wurtzite GaN (P63mc), Al on Ga's site next to interstitial F, charge +1, Cs symmetry, local vibrational mode: the 7th highest of 7, in a phonon gap
functional: r2SCAN
inclination to the c axis of the motion of the aluminum atom in the defect: 80 °

4H-SiC (P63mc), interstitial C next to interstitial N, 4H polytype, charge -1, C1 symmetry, local vibrational mode: the 2nd highest of 7, shared by the defect's N and C
functional: r2SCAN
inclination to the c axis of the motion of the carbon atom in the defect: 65 °

low quartz (SiO₂), B interstitial (Bᵢ), charge +3, C2 symmetry, local vibrational mode: the 3rd highest of 4, in a phonon gap
functional: r2SCAN
inclination to the c axis of the motion of the boron atom in the defect: 90 °

β-Si3N4 (P63/m), C on Si's site next to Ge on Si's site, charge 0, Cs symmetry, local vibrational mode: the 3rd highest of 4, in a phonon gap
functional: r2SCAN
remark: may lie within the host's longitudinal optical band
inclination to the c axis of the motion of the carbon atom in the defect: 27 °

hexagonal La₂O₃, O–Zr complex (Oᵢ–Zr(La)), charge -1, C3 but nearly C3v symmetry, local vibrational mode: the highest of 2, an asymmetric Zr-O-O stretch
functional: r2SCAN
inclination to the c axis of the motion of the oxygen atom in the defect: 0 °